Calculated properties

amorphous InGaZnO4 of low density (5.24 g/cm³), Ga atom (bonded to 4 O at 1.82 to 1.93 Å), defect-free, quenched sample 3
functional: LAK on r²SCAN geometries
remark: such values missed their lab check; a learned potential made the glass
quadrupole coupling C_Q of ⁷¹Ga: 24.5 MHz